According to LDA, a rutile TiO2/ZrO2 (100) superlattice (stress-free P2 phase, 5/1 cation-plane repeat, a, b, c directions of ideal rutile) (remark: the same calculation in r2SCAN+rVV10 missed its lab check; the rutile cell can't hold a distortion that may lower it; functionals disagree on how polar it is; the cell is polar, so this may be a frozen ferroelectric's response; its symmetry isn't settled; undoped rutile TiO2 comes out much too soft) has a soft-mode frequency along a of 128 cm-1, a soft-mode frequency along b of 128 cm-1, a soft-mode frequency along c of 18 cm-1, a soft-mode share of the ionic permittivity along a of 0.22, a soft-mode share of the ionic permittivity along b of 0.54 and a soft-mode share of the ionic permittivity along c of 0.99.